Computed values

| compound | space group | method | net magnetization [μB per atom] |
|---|---|---|---|
| Hf₂Ni₉Sn | P4/mmm | PBEsol | 0.00 |
| GaHF₄ | P1̄ | r2SCAN+rVV10 | 0.00 |